DFT-PBEsol predicts that Ti3Mo2Al (space group P4/mmm, #123) has a formation energy of -0.24 eV atom⁻¹.
vdW-DF3-opt1 predicts that SrCa5Mg4 (space group P4/mmm) (remark: doubtful: it includes the strain energy of another functional's geometry) has a formation energy of -0.07 eV atom⁻¹.
PET-OMat-S (machine-learned potential) predicts that Zr2AuC (space group Cmcm, #63) has a formation energy of -0.80 eV atom⁻¹.
DFT-r2SCAN predicts that Hf6TiN7 (space group I4/mmm, #139) has a formation energy of -1.88 eV atom⁻¹.